DFT results

| crystal | space group | method | energy of mixing from HfSb2 and HfBi2 in the P4/nmm structure [meV/atom] |
|---|---|---|---|
| Hf$_{4}$Bi$_{7}$Sb | I$\bar{4}$2m, No. 121 | r²SCAN+SOC | -3.733 |